Calculated properties

Formula & Symmetry & Theory & Result \\
\hline
O₄PtV & #109 & r2SCAN meta-GGA & formation energy -1.65 eV/atom \\
Ba2InSbO6 & Fm-3m & r2SCAN meta-GGA & pressure coefficient of the highest zone-center phonon frequency 8.10 cm⁻¹ per GPa; Gruneisen parameter of the highest-frequency Gamma-point phonon 1.61; dω/dP of the highest Raman-active mode 8.10 cm⁻¹ per GPa; smallest zone-centre mode Grüneisen parameter γ_i (ω > 50 cm⁻¹) 0.81; hydrostatic bulk modulus 149 GPa; highest zone-centre vibrational wavenumber excluding the longitudinal-optical (LO) shift 750 cm^-1 \\